When C on O's site next to interstitial H in monoclinic HfO2 in P21/c (charge -1, on the O site with 4 Hf at 2.14 to 2.25 Å, atom: Hf with 6 O at 2.05 to 2.33 Å, 1 C at 2.17 Å and 1 H at 2.17 Å, 2.2 Å from the defect) is calculated with r2SCAN ΔSCF (remark: such values missed their lab check, which had only other elements; the frozen core may make Hf's shifts 10 to 20% too large), the core-level Hf 4f binding-energy shift (relative to the perfect crystal) is -0.86 eV, the initial-state part of the Hf 4f shift (relative to the perfect crystal) is -0.65 eV and the final-state (screening) part of the Hf 4f shift (relative to the perfect crystal) is -0.21 eV.
When an added Hf atom (bonded to 6 O at 1.98 to 2.22 Å; 1.1 Å into the amorphous SiO2 from the interface) at interstitial Hf (charge 0; 1.1 Å into the amorphous SiO2 from the interface) in a stack of monoclinic HfO2(001) on amorphous SiO2 is calculated with r2SCAN ΔSCF on HSE06 geometries (remark: atoms' shifts narrowly missed their lab check; one small model of the interface; includes a wider rearrangement of the stack; atoms move off their sites; the frozen core made Hf's shifts 21% too large in test molecules; includes this model's interface dipole), the core-level Hf 4f binding-energy shift (relative to the mean line inside the monoclinic HfO2 without the defect) is 0.12 eV.